Task: estimate the DFT-r2SCAN result for an O atom (of a hydroxyl; neighbours Ga at 1.84 Å (which has 4 O), In at 2.12 Å (5 O); H at 1.004 Å; 1.0 Å from the defect) at interstitial H (charge +1; as a hydroxyl; nearest metals Ga at 2.4 Å, In at 2.6 Å, Zn at 2.7 Å, Zn at 2.7 Å and Ga at 2.9 Å) in InGaZnO4 (amorphous, quench rate = 3 K/ps) (remark: not checked against measurements; a learned potential made the glass; without the cell's charged background, about 0.2 eV higher per unit of positive charge; with the core hole its sign may differ).
Answer: O 1s binding energy shift without final-state effects, relative to the O average in the defect-free film 0.68 eV and initial-state oxygen 1s core-electron binding energy minus that of the same atom without the defect 1.28 eV